| Formula | Space group | Case | Functional | Remark | Result |
|---|---|---|---|---|---|
| LaNaO6Sn2 | Fm-3m | at 5 GPa | DFT (LDA) | doubtful | hole mass (harmonic mean over directions) 1.127 m_e |
| ordered RbCl0.6Br0.4 | Immm | -0.5% biaxial strain in the (001) plane | MACE-MPA-0 (machine-learned potential) | - | volume 39.0 Å³/atom |